First-principles data

[RPBE-D3//r2SCAN+rVV10] acetylacetone (enol) adsorbed on GaN(10-10), with one NH2 on each top Ga and one H on each top N, coverage 1.01 per nm², reacted: split into C5H7O2 (unbound) and H (on N), 1 O-H bond opened (remark: not checked against measurements; other products may be lower): reactive adsorption energy from the gas (negative if exothermic) = -1.22 eV